amorphous In-Zn oxide (In:Zn = 5:1), O atom (bonded to 2 In and 1 Zn at 1.94 to 2.08 Å), defect-free, quenched sample 3
functional: r2SCAN
remark: such values missed their lab check; a learned potential made the glass
quadrupole coupling C_Q of ¹⁷O: 3.99 MHz
field-gradient asymmetry η: 0.19

amorphous 2:1:1 indium-gallium-zinc oxide, In atom (bonded to 5 O; to 4 O without the defect; 3.86 Å from the defect) at an O vacancy holding one H (charge +1; as H on metal; the missing O was bonded to 3 In; nearest metals In at 1.9 Å, In at 2.1 Å, In at 2.3 Å, In at 3.1 Å and Ga at 3.3 Å)
functional: LAK on r2SCAN geometries
remark: such values missed their lab check, which had only other elements; a learned potential made the glass
quadrupole coupling C_Q of ¹¹⁵In: 138 MHz

bromellite (beryllium oxide), boron-on-beryllium substitution, C3v-symmetric defect, net charge +1
functional: HSE06 at r2SCAN's lattice
mean distance from B to 4 O neighbours (for the defect's B): 1.505 Å

OSG network (SiCOH) of composition Si32C16O48H32 whose bridging units are 25% CH2, one NH3 molecule, at one cell's bottleneck, in a ring of 10 Si, 3 C and 7 O atoms, centred 2.07 Å from the nearest atom of the undisturbed glass, closest contact H to O 1.94 Å, at the transition state
functional: r2SCAN+rVV10
remark: the glass is a bond-switching model
harmonic wavenumber of the guest with the glass held still (highest mode): 3590 cm-1
harmonic wavenumber of the guest with the glass held still (2nd highest mode): 3590 cm-1
harmonic wavenumber of the guest with the glass held still (3rd highest mode): 3470 cm-1
harmonic wavenumber of the guest with the glass held still (4th highest mode): 1650 cm-1
harmonic wavenumber of the guest with the glass held still (5th highest mode): 1650 cm-1
harmonic wavenumber of the guest with the glass held still (6th highest mode): 1110 cm-1

HfO2 (Pca21), Al on Hf's site next to N on O's site, charge +1, spin 1/2, on the O site with 3 Hf at a mean 2.10 Å, about C1 symmetry, nucleus: Al with 4 O at 1.81 to 2.02 Å and 1 N at 1.93 Å, part of the defect, 1.93 Å from the atom with the most spin
functional: HSE06
remark: the electron may be partly the host's own; the isotropic part lacks core polarization
isotropic ²⁷Al hyperfine coupling a: -33.8 MHz
axial ²⁷Al hyperfine coupling b (A∥ = a + 2b): 0.72 MHz

perovskite SrZrO3 with 1 Bi for Sr and 1 K for Sr in 8 formula units, lowest arrangement found, stress-free, space group P1, pseudocubic axes a ≤ b ≤ c
functional: PBEsol
remark: the same calculation in PBEsol on the r2SCAN+rVV10 structure missed its lab check; functionals give different space groups
optical permittivity along a: 4.87
optical permittivity along b: 4.84
optical permittivity along c: 4.87

bare α-Al2O3(0001), ordered monolayer of the carboxylic acid C8H8O2 (R-COOH → RCOO* + H*, R = benzyl, H* on a surface anion), 5.11 molecules per nm², 2 per cell
functional: rev-vdW-DF2
remark: not checked against measurements; includes a rearrangement of the surface
reaction energy per molecule (from the uncoated surface and the gas, negative if favourable): -2.60 eV
reaction energy per area (from the uncoated surface and the gas, negative if favourable): -13.3 eV/nm²

layered hexagonal (held flat) ZnO with Li on 16.7% of the cation sites and Ga on 16.7% of the cation sites, stress-free, one quasi-random Zn32Li8Ga8O48 cell
functional: HSE06 on r2SCAN+rVV10 geometries
remark: not checked against measurements
highest filled level relative to the wurtzite phase's (aligned at the anions): 0.13 eV
lowest empty level relative to the wurtzite phase's (aligned at the anions): 0.08 eV

amorphous Ga2O3, O atom (bonded to 3 Ga; 2.83 Å from the defect) at an O vacancy (charge +2; the missing O was bonded to 3 Ga; nearest metals Ga at 2.2 Å, Ga at 2.5 Å, Ga at 2.5 Å, Ga at 3.0 Å and Ga at 3.6 Å)
functional: r2SCAN
remark: such values missed their lab check; a learned potential made the glass
quadrupole coupling C_Q of ¹⁷O: 4.91 MHz
field-gradient asymmetry η: 0.75

V_O–F complex near the SiO2/polar Al0.25Ga0.75N interface, a-SiO2, 1.0 Å from interface 1 on metal-polar Al0.25Ga0.75N(0001)
functional: HISS
remark: one site in one model; shallow levels aren't counted
stable charge with the Fermi level at the VBM of Al0.25Ga0.75N: 1 e
stable charge with the Fermi level at the CBM of Al0.25Ga0.75N: -1 e

antipolar Pbca-Hf0.5Zr0.5O2 with 12.5% of the host cations replaced by lanthanum and 6.25% by molybdenum, zero pressure, one Hf13Zr13La4Mo2O64 SQS
functional: r2SCAN+rVV10
remark: not checked against measurements
energy relative to the polar Pca21 phase: 4.4 meV per formula unit

aluminum nitride, defect pair of a boron-on-aluminum substitution and a hydrogen interstitial defect, charge 0, spin 1/2, about Cs symmetry, nucleus: Al with 4 N at 1.87 to 1.93 Å, 3.1 Å from the atom with the most spin, mean of 2 alike
functional: DD-PBE0 on HSE06 geometries
remark: this charge is never the stable one; the isotropic part lacks core polarization
isotropic ²⁷Al hyperfine coupling a: 13.7 MHz
axial ²⁷Al hyperfine coupling b (A∥ = a + 2b): 1.11 MHz

Cl-terminated Si0.5Ge0.5(100)-(2×1) (one Cl per dimer atom), F atom (bonded to Si and Ge of the surface) of reacted XeF2 (split into Xe (with no bond to the surface), F (on Ge and Si) and F (on Si)), surface concentration Γ = 0.82 nm⁻²
functional: PBEsol ΔSCF on r2SCAN+rVV10 geometries
remark: its lab check passed, but had no case like this; one random arrangement of the alloy; other products may be lower
core-level F 1s binding energy (from the vacuum level of the adsorbate-free surface, calibrated to one measured line): 691.73 eV

amorphous 5:1:6 indium-gallium-zinc oxide, Zn atom (neighbours O at 1.97, 1.97, 1.98 and 2.01 Å; nearest metal Zn at 2.84 Å; 2.41 Å from the defect) at interstitial H (charge +1; as a hydroxyl; nearest metals Zn at 2.4 Å, In at 2.5 Å, In at 2.6 Å, In at 2.7 Å and In at 3.0 Å)
functional: r2SCAN ΔSCF
remark: not checked against measurements; a learned potential made the glass; the structure isn't a minimum in HSE06; without the cell's charged background, about 0.2 eV higher per unit of positive charge
core-level Zn 2p binding-energy shift (relative to its element's mean in the defect-free film): 0.25 eV

a-In-Ga-O (cation ratio In:Ga = 3:1), O atom (bonded to 3 In and 1 Ga; 3.89 Å from the defect) at interstitial H (charge +1; as a hydroxyl; nearest metals In at 2.5 Å, In at 2.7 Å, In at 2.9 Å, In at 3.0 Å and In at 3.1 Å)
functional: r2SCAN
remark: not checked against measurements; a learned potential made the glass; without the cell's charged background, about 0.2 eV higher per unit of positive charge; with the core hole its sign may differ
initial-state O 1s binding-energy shift (relative to its element's mean in the defect-free film): 0.25 eV
initial-state O 1s binding-energy shift (relative to the same atom without the defect): 0.17 eV

alpha-quartz silica (P3_221), defect pair of a hafnium-on-silicon substitution and a tin-on-silicon substitution, charge -1, spin 1/2, about C1 symmetry, nucleus: O with 1 Si at 1.58 Å and 1 Sn at 2.02 Å, 2.02 Å from the atom with the most spin
functional: r2SCAN on HSE06 geometries
remark: a lower, rearranged state exists; in a test radical the isotropic part was over 25% off the all-electron value
isotropic ¹⁷O hyperfine coupling a: -127 MHz
axial ¹⁷O hyperfine coupling b (A∥ = a + 2b): -25.3 MHz

dangling bond of Ge3≡Ge• type near the Ge(110)/GeO2 interface, 0.9 Å into the Ge from interface 1, total charge 0, reaction: Ge• + H2 → Ge-H + H
functional: LC-ωPBE + transition-state theory with a kT/h prefactor
remark: one path at one site in one model; the released atom ends up bonded, not free; may include a change elsewhere in the stack; not checked against measurements
log10 of the zero-point-corrected forward rate per second (at 125 °C): -3.8
log10 of the zero-point-corrected forward rate per second (at 400 °C): 3.2
log10 of the zero-point-corrected reverse rate per second (at 125 °C): -5.0
log10 of the zero-point-corrected reverse rate per second (at 400 °C): 2.5

clean Ni(111), ordered monolayer of the phosphonic acid C6H7O3P (R-PO(OH)2 → RPO3H* + ½ H2, R = phenyl), areal density 3.85 nm⁻², 2-molecule supercell
functional: BEEF-vdW on rev-vdW-DF2 geometries
remark: not checked against measurements; uncertain by about 0.2 μB
change in the ferromagnetic slab's spin moment on coating: 0.2 μB per molecule

silicon, defect pair of a substitutional germanium atom and a silicon interstitial, total magnetic moment 1 μB for q = +1 and 0 μB for q = 0, metastable configuration at q = +1
functional: HSE06
remark: it has rearranged away from the named sites; one charge is never the lowest (negative U)
mass-weighted displacement ΔQ between the charge states (+1/0): 4.48 amu^½ Å
largest displacement of an atom between the charge states (+1/0): 0.59 Å

interfacial Cl replacing Si in the CSL-matched interface of Ru(0001) with B20 CoSi(001), on the Si site 1.6 Å from the interface, 1 solute atom per 0.96 nm², 5:15 surface cell match, 11.6° rotation, Ru strained by 2.5% and -1.4%
functional: r2SCAN
remark: not checked against measurements; an idealized interface, with no sites tried inside the Ru; r2SCAN probably overstates its magnetism; may not be fully relaxed; the host has moments that may be an artifact; the interface was relaxed in a higher electronic state
segregation energy from a substitutional site in bulk CoSi (negative if bound): -1.60 eV

shorted thin-film capacitor of wurtzite-structured Al0.67Sc0.33N(0001) with Ru-terminated RuAl(001) as top and bottom electrodes, 8 cation planes thick, ordered alloy with zigzag chains of the rarer cation, CsCl-type RuAl strained to fit the film, abrupt single-domain model, polarized from bottom to top, with one N moved from the film's outermost layer into the electrode at the top interface, one per 83 Å², neutral cell, planes counted from the interface that the polarization points away from
functional: r2SCAN+rVV10
remark: not checked against measurements; the electrode is strained by up to 5.5%
out-of-plane polar cation-anion offset in cation plane 7: 0.44 Å
out-of-plane polar cation-anion offset in cation plane 8: 0.53 Å

H_i near the interfaces of Hf0.5Zr0.5O2 with a SiO2 interlayer on Si(001), 0.7 Å into the amorphous SiO2 from interface 1, the upper (001) face of Si against SiO2, bonded to 2 Si at charge +1, bonded to 1 Si at charge -1, Fermi level at the VBM of Si, against H2 molecules
functional: HISS
remark: one site in one model; its rebonding leaves an atom further out short of a bond; not checked against measurements
formation energy (charge 0): 1.25 eV

layered hexagonal (held flat) Zn0.67Mg0.33O with Ce on 2.08% of the cation sites and compensating vacancies on 2.08% of the cation sites, stress-free, one quasi-random Zn30Mg16CeO48 cell
functional: r2SCAN
remark: not checked against measurements
energy relative to the wurtzite phase: 54.3 meV per formula unit

the product complex of the gas-phase protolysis HfF4 + HBr → HfBrF3 + HF, singlet
functional: ωB97M-V//ωB97X-D3(BJ)
remark: not checked against measurements
enthalpy at 298 K relative to the separated reactants: -13.9 kJ/mol

cubic purple plague (Fm-3m), vacancy-mediated molybdenum diffusion, at an Al lattice site with a paired Al vacancy, rich limits bounded by the pure elements or by spontaneously forming vacancies, no competing compounds included
functional: r2SCAN
remark: this method missed its lab check; may not be converged with the cell's size; diffusion in real samples may be far faster
activation energy of diffusion with equilibrium vacancies (Au-rich): 2.18 eV
activation energy of diffusion with equilibrium vacancies (Al-rich): 2.91 eV

first TS for cleaving the Si-N bond of a Si(NH2)2(OH)-N(SiH3)2 silicon nitride cluster with HF in the presence of H3PO4, in aqueous solution, 3 further explicit waters, etchant at 1 mol/L, its parts already together, associative path; at this point: Si-O forms
functional: ωB97M-V/SMD//B3LYP-D4
Si-N Wiberg bond order (bond to the leaving group): 0.75
intrinsic atomic orbital charge on the central Si: 1.77 e
intrinsic atomic orbital charge on the leaving N: -1.34 e
Si-O Wiberg bond order (forming bond): 0.18

cubic germanium (Fd-3m), Ag substituting for Ge at the 30° Shockley partial, Burgers vector 1/6⟨112⟩, line along ⟨110⟩, glide plane (111), core structure: glide set, with its core atoms paired along the line, one defect per 16.1 Å of line
functional: HSE06 on r2SCAN geometries
remark: the same calculation in r2SCAN missed its lab check in Si; an electronic state is unsure
binding energy to the dislocation (positive if they attract, Fermi level 0.11 eV above the valence band): 1.34 eV
binding energy to the dislocation (positive if they attract, Fermi level 0.61 eV above the valence band): 1.36 eV

Ni substituting for Mo at the coincidence interface of tetragonal MoSi2(110) with Ti-terminated TiN(111), most energetically favourable site, 1 impurity atom per 0.71 nm², cell matching 4:9, misorientation 0.1°, strain on TiN 0.9%/0.6%
functional: r2SCAN
remark: an idealized interface, with no sites tried inside the TiN
shortest Ni-Si distance from the solute: 2.28 Å
shortest Ni-Ti distance from the solute: 2.61 Å
shortest Ni-Mo distance from the solute: 2.93 Å
Bader charge of the Ni solute: -0.68 e
Hirshfeld magnetic moment of the Ni solute: 0.00 μB
Voronoi volume of the Ni solute: 12.6 Å³

interfacial diffusion of O at the Ir(111)/TaN(0001) coincidence interface with N-terminated WC-type TaN, domain-matched at 16:13 surface unit cells, 13.9° twist, TaN carrying strains of 2.7% and 2.7%
functional: PBEsol
remark: the same calculation in r2SCAN missed its lab check; an idealized interface; metastable, as the host can rebuild around the defect; some host atoms leave their sites in the lowest form
energy of the interstitial O above the most stable state of O there: 0.00 eV

clean Rh(111), ordered monolayer of the phosphonic acid C4H11O3P (R-PO(OH)2 → RPO3* + H2, R = butyl), areal density 4.02 nm⁻², 1-molecule supercell
functional: optB88-vdW on rev-vdW-DF2 geometries
remark: this kind of calculation missed its lab check; such changes were mostly too negative; noisy by about 0.05 eV
change in work function on coating: -0.98 eV

rhombohedral lithium niobate (R3c), cleavage along the (10-11) plane, LiNbO3-type, cut containing steps, periodic in a 5.50 × 9.11 Å cell (angle 94°)
functional: PBEsol on rescaled r2SCAN geometries
remark: not checked against measurements; may depend on the slab's thickness; the slab may have begun to change phase, so it may depend on the thickness
relaxed work of separation (both faces together, for the lowest structure found in r2SCAN): 1.997 J/m²

β-phase Si3N4 (0001) surface with areal densities of 6.0 NH2/nm² and 6.0 NH/nm², band of the symmetric N-H stretch of weakly hydrogen-bonded NH2 bonded to Si (one mode per cell) at the reacting site before the step N-HfCl(NH2)2* + NH3 → N-Hf(NH2)3* + HCl (earlier: HfCl4 binds at N-H and loses Cl as HCl, then NH3 replaces the grafted group's Cl with NH2, releasing HCl (twice)), supercell cross-section 1.5 nm²
functional: rev-vdW-DF2
mean length of the stretching bonds: 1.022 Å